Simulation summary

crystal & symmetry & system & functional & result \\
\hline
GeSiO$_4$ & No. 65 & - & DFT (PBEsol) & lowest zone-center optical phonon frequency (negative if imaginary) 181.5 cm⁻¹; average ε$_∞$ 3.886; directionally averaged long-wavelength refractive index 1.971 \\
barium selenide (BaSe$_3$) & No. 113 & under biaxial strain of +1.5% in the (001) plane & PET-OMAD-S (machine-learned potential) & lowest zone-center optical phonon frequency (negative if imaginary) 53.01 cm⁻¹ \\
tantalum selenide (TaSe$_2$) & - & two-dimensional crystal, uniaxial strain ε$_{xx}$ = +0.75%, x ∥ shortest lattice vector & MACE-MPA-0 (machine-learned potential) & lowest zone-center optical phonon frequency (negative if imaginary) 127.7 cm⁻¹ \\
L10 PtPd & - & - & DFT (PBE) & lowest zone-center optical phonon frequency (negative if imaginary) 134.0 cm⁻¹ \\